{"formula": "BaLaZn₂In₂", "sg": "P-3m1", "xc": "HSE12", "density of states within about 0.4 eV of the Fermi level [states/eV per atom]": 0.318, "shear modulus (Hill average) [GPa]": 29.02, "Young's modulus (Hill average) [GPa]": 70.57, "highest zone-centre vibration of the computed cell [cm⁻¹]": 163.6, "Poisson's ratio (Hill average)": 0.216, "longitudinal speed of sound in a polycrystal [km/s]": 3.626}